Simulation summary

| Compound | Symmetry | Method | Remark | Result |
|---|---|---|---|---|
| In2Ti2O7 | Fd-3m | HSE06 | - | HSE06 bulk modulus 211 GPa; HSE06 shear modulus G 65 GPa; Young's modulus E from the HSE06 hybrid functional 178 GPa |
| (0001)-oriented RbLaAg2Sb2 surface | No. 164 | RPBE | relaxed again to a volume 10% larger than its try's | CO adsorption energy (RPBE) -0.18 eV |
| (12-1)-oriented AgCuIn2Te2Se2 surface | No. 5 | r²SCAN+rVV10 | - | surface energy γ 0.48 J m-2 |
| Mg2CdWO6 | No. 146 | HSE06 | - | computed direct gap Eg^dir 4.47 eV; ρ 6.44 g/cm3; E_hull (compound itself excluded from the hull) 24 meV atom⁻¹ |
| La3SbSe2 | No. 71 | r²SCAN+rVV10 | - | minimum swap energy ΔE_swap over pairs of unlike atoms 6.78 eV |
| (101)-oriented Ti2W2C3 surface | No. 12 | r2SCAN | - | work function Φ 4.13 eV |
| ordered W0.5Mo0.5Si2 | No. 123 | r2SCAN | - | modulus of elasticity in shear 202 GPa; Young's modulus 468 GPa |
| LiAl5O8 | F-43m | r²SCAN+rVV10 | - | magnetic moment 0.00 μB per atom |
| Mg7In4 | No. 187 | r2SCAN | - | bulk modulus B 45 GPa |
| Ba6GeO8 | No. 225 | HSE06 | - | computed bandgap energy 2.12 eV |
| orthorhombic potassium thioantimonate | - | r2SCAN | - | E_f -1.07 eV per atom |
| La5Au2As | No. 55 | r²SCAN+rVV10 | - | magnetic moment 0.00 μB per atom |